Computed values

| compound | symmetry | theory | result |
|---|---|---|---|
| Sc₂TiZnC | No. 123 | r2SCAN meta-GGA | states at the Fermi level 0.43 per eV per atom |
| Ag₆Se₂ClF | No. 146 | r2SCAN meta-GGA | mean Bader charge (Ag) 0.41 e; mean Bader charge (Se) -0.54 e; mean Bader charge (Cl) -0.63 e; mean Bader charge (F) -0.77 e |
| Fe3CoSi4 | R3 | r2SCAN meta-GGA | elastic constant (C11) 386 GPa; elastic constant (C12) 158 GPa; elastic constant (C13) 128 GPa; elastic constant (C33) 415 GPa; elastic constant (C44) 126 GPa; elastic constant (C14) -29.0 GPa |
| Rb₃Ce₂PuTe₆ | No. 12 | r2SCAN+rVV10 | net magnetic moment 0.2 μB per atom |
| Ca₃ScTa₃N₈ | No. 166 | r2SCAN meta-GGA | gap slope with pressure -6.6 meV/GPa; calculated gap slope with log volume 1.16 eV; calculated least direct gap slope with log volume 1.16 eV; hydrostatic bulk modulus 177 GPa |
| Ge₃Si₁₃ | No. 1 | r2SCAN meta-GGA | shear modulus 66.7 GPa; Young's modulus 161 GPa; Poisson ratio 0.21; density 2.94 g/cm³; hydrostatic bulk modulus 92.3 GPa; universal anisotropy index 0.23 |
| Ca₆Ga₅ | No. 71 | r2SCAN meta-GGA | resistivity times mean free path along worst axis 24.1 ×10⁻¹⁶ Ω m² |
| FeCo₄Ni₇ | No. 2 | r2SCAN meta-GGA | formation energy 0.0 eV per atom |